Simulation summary

Calculations on hexagonal Al2Ag3Mg (P63/mmc, no. 194) with r2SCAN meta-GGA yield a λ_dip (reflectance) of 510 nm and a reflectance at the local minimum of the reflection spectrum of 69 %.

Calculations on Ti4Co2Ni3 (C2/m) with r2SCAN meta-GGA (remark: metallic, and in good metals electrons carry most of the heat) yield a Pugh's ductility index (B/G) of 2.99, a longitudinal wave speed cL of 5.79 km/s, a transverse speed of sound of 2.79 km/s, a mean sound velocity vm of 3.13 km/s, a ΘD of 397 K and a minimum lattice thermal conductivity κ_min of 1.1 W/m·K.

With r2SCAN meta-GGA, we obtain for cubic Rh4YSr (F-43m, no. 216) a lightness (L*) of 84, a CIE a* of 5, a CIE 1976 b* coordinate of 11 and a chroma C* of 12.

Calculations on Li2NpCl6 (P42/mnm) with r2SCAN+U yield a 6d-projected electron count per Np site in the occupied bands of 2.1, a 5f-projected electron count per Np site in the occupied bands of 3.8, a VBM-referenced center of mass of the occupied Np 5f partial DOS of -0.85 eV, a 3p-projected electron count per Cl site in the occupied bands of 5.4 and a VBM-referenced center of mass of the occupied Cl 3p partial DOS of -1.65 eV.

With r2SCAN meta-GGA, we obtain for orthorhombic InCo2Hf2 (Immm, no. 71) a volume-specific absorption cross-section σ_abs/V of a small sphere in H₂O (400–700 nm) of 14 μm²/μm³ and a volume-specific absorption cross-section σ_abs/V of a small sphere in H₂O (700–1350 nm) of 4.5 μm²/μm³.

Calculations on IrAl3 (Cmcm) with r2SCAN meta-GGA yield an electronic density of states at the Fermi level N(EF) of 0.19 per eV per atom.

Calculations on monoclinic VCu3Ba2S6 (C2/c, no. 15) with HSE06 hybrid DFT yield a calculated band gap Eg of 1.55 eV.

Calculations on triclinic Fe12O13 (P1, no. 1) with HSE06 hybrid DFT yield a size of the largest magnetic moment inside any iron atomic sphere of 3.97 μB.

With r2SCAN+U, we obtain for monoclinic CoFe3P4O16 (Pm, no. 6) a convex hull distance ΔE_hull of 20 meV per atom and a ρ_calc of 3.68 g/cm3.

Calculations on cubic Ta3Ti3N (Fd-3m, no. 227) with r2SCAN meta-GGA yield a 11 component of the elastic stiffness tensor in Voigt notation of 249 GPa, a 12 component of the elastic stiffness tensor in Voigt notation of 133 GPa and a 44 component of the elastic stiffness tensor in Voigt notation of 47.8 GPa.

Calculations on Ca2Rh2Zn3 (C2/m) with r2SCAN meta-GGA yield a formation energy from the elements of -0.48 eV atom⁻¹.

Calculations on tetragonal In6AgLa (P4/mmm, no. 123) with r2SCAN meta-GGA yield a 5s-projected electron count per In site in the occupied bands of 1.1, a centroid of the occupied In 5s PDOS (EF = 0) of -6.07 eV, a 5p-projected electron count per In site in the occupied bands of 2.1 and a centroid of the occupied In 5p PDOS (EF = 0) of -3.31 eV.

Calculations on PdPt3Se8 (R-3m) with r2SCAN+rVV10 yield an average QTAIM atomic volume of Pd of 15.5 Å3, an average QTAIM atomic volume of Pt of 17.5 Å3 and an average QTAIM atomic volume of Se of 25.3 Å3.

Calculations on trigonal Zr2ScN3 (P-3m1, no. 164) with r2SCAN meta-GGA yield a 11 component of the elastic stiffness tensor in Voigt notation of 466 GPa, a 12 component of the elastic stiffness tensor in Voigt notation of 130 GPa, a 13 component of the elastic stiffness tensor in Voigt notation of 142 GPa, a 33 component of the elastic stiffness tensor in Voigt notation of 450 GPa, a 44 component of the elastic stiffness tensor in Voigt notation of 179 GPa and a 14 component of the elastic stiffness tensor in Voigt notation of 18.6 GPa.

Calculations on orthorhombic Sn3InBa4 (Pmm2, no. 25) with r2SCAN meta-GGA yield a 5p-projected electron count per Ba site in the occupied bands of 6.0, a centroid of the occupied Ba 5p PDOS (EF = 0) of -14.10 eV, a 5s-projected electron count per In site in the occupied bands of 1.5, a centroid of the occupied In 5s PDOS (EF = 0) of -4.92 eV, a 5p-projected electron count per In site in the occupied bands of 2.8 and a centroid of the occupied In 5p PDOS (EF = 0) of -1.22 eV.

With HSE06 hybrid DFT, we obtain for triclinic C4H5N3S (P-1, no. 2) a calculated smallest direct band-gap energy Eg,dir of 4.93 eV and a calculated band gap with SOC of 4.89 eV.

Calculations on RbLuGeS3 (P21/m) with r2SCAN+rVV10 yield a shortest Ge–S distance of 2.31 angstrom, a shortest Lu–S distance of 2.63 angstrom and a shortest Rb–S distance of 3.31 angstrom.

Calculations on hexagonal SnPdEr (P-62m, no. 189) with r2SCAN meta-GGA yield an absorptive part of the interband relative permittivity at 0.5 eV of 17, an absorptive part of the interband relative permittivity at 0.75 eV of 8.3, an absorptive part of the interband relative permittivity at 1 eV of 19, an absorptive part of the interband relative permittivity at 1.25 eV of 33, an absorptive part of the interband relative permittivity at 1.5 eV of 35 and an absorptive part of the interband relative permittivity at 2 eV of 16.

Calculations on monoclinic Au8MgGe2 (C2/m, no. 12) with r2SCAN meta-GGA yield an absorptive part of the interband relative permittivity at 0.5 eV of 123, an absorptive part of the interband relative permittivity at 0.75 eV of 88, an absorptive part of the interband relative permittivity at 1 eV of 66, an absorptive part of the interband relative permittivity at 1.25 eV of 46, an absorptive part of the interband relative permittivity at 1.5 eV of 33 and an absorptive part of the interband relative permittivity at 2 eV of 18.

With r2SCAN + SOC, we obtain for monoclinic OsO2F3 (Pc, no. 7) a spin-splitting energy ΔE (VB) of 6 meV, a valence-band linear Rashba/Dresselhaus spin-splitting coefficient of 0.06 eV Å, a CB spin splitting of 11 meV and a CB spin-splitting coefficient α of 0.10 eV Å.

With r2SCAN meta-GGA, we obtain for tetragonal TaO5As (P4/n, no. 85) a formation energy from the elements of -2.21 eV atom⁻¹.

With r2SCAN+rVV10, we obtain for FrRb2At3 (P-3m1) an average Bader charge of Fr of 0.79 e, an average Bader charge of Rb of 0.81 e and an average Bader charge of At of -0.80 e.

Calculations on triclinic C20H20F6O4PS8 (P-1, no. 2) with r2SCAN+rVV10 yield a C 2p partial density of states at the Fermi level per eV per C atom of 0.066, a H 1s partial density of states at the Fermi level per eV per H atom of 0.001, a P 3p partial density of states at the Fermi level per eV per P atom of 0.00, an O 2p partial density of states at the Fermi level per eV per O atom of 0.048, a S 3p partial density of states at the Fermi level per eV per S atom of 0.24 and a F 2p partial density of states at the Fermi level per eV per F atom of 0.00.

Calculations on SrUO2(TeO3)2 (C2/m) with r2SCAN+rVV10 yield an average Bader charge of Sr of 1.69 e, an average Bader charge of U of 3.04 e, an average Bader charge of Te of 2.37 e and an average Bader charge of O of -1.19 e.

With r2SCAN+rVV10, we obtain for monoclinic C12H14N2O2S (P21, no. 4) a 2p-projected electron count per N site in the occupied bands of 3.5, a VBM-referenced center of mass of the occupied N 2p partial DOS of -5.30 eV, a 3p-projected electron count per S site in the occupied bands of 4.4 and a VBM-referenced center of mass of the occupied S 3p partial DOS of -1.10 eV.

With r2SCAN+rVV10, we obtain for monoclinic U2CeCs2Se6 (C2/m, no. 12) an average Bader charge of Cs of 0.80 e, an average Bader charge of Ce of 1.80 e, an average Bader charge of U of 1.93 e and an average Bader charge of Se of -1.21 e.

With r2SCAN+rVV10, we obtain for GdHI (R-3m) a magnetic moment of 0.00 Bohr magnetons per atom.

Calculations on orthorhombic Nd2Li2Si3 (Cmcm, no. 63) with r2SCAN meta-GGA yield a R at λ = 450 nm of 44 %, a R at λ = 550 nm of 50 %, a R at λ = 633 nm of 51 % and a R at λ = 650 nm of 50 %.

Calculations on monoclinic C12H12CuN4O4 (C2/c, no. 15) with r2SCAN+rVV10 yield a shortest N–H distance of 1.01 angstrom, a shortest C–H distance of 1.08 angstrom, a shortest C–O distance of 1.25 angstrom, a shortest C–N distance of 1.34 angstrom and a shortest Cu–O distance of 1.99 angstrom.

Calculations on tetragonal MnAgTl2Cl6 (I4/m, no. 87) with r2SCAN+U+rVV10 yield an electronic density of states at the Fermi level N(EF) of 0.12 per eV per atom.

Calculations on orthorhombic HgGdKTe3 (Cmcm, no. 63) with r2SCAN+rVV10 shifted to the HSE06 gap yield a calculated absorption threshold measured from the band-gap energy of 0.21 eV, an optical absorption edge at 10 μm⁻¹ (direct transitions only) of 2.49 eV, an absorption coefficient at 589 nm from direct transitions of 4.5 per μm and a photovoltaic efficiency limit of a 0.5 μm film from direct optical transitions of 24.4 %.

Calculations on orthorhombic In6ScY5 (Immm, no. 71) with r2SCAN meta-GGA yield an absorptive part of the interband relative permittivity at 3 eV of 12 and an absorptive part of the interband relative permittivity at 5 eV of 6.2.